DFT results

compound	symmetry	system	method	ionization potential [eV]
Cs3VSe4	Pnma	(010) surface	r2SCAN	3.81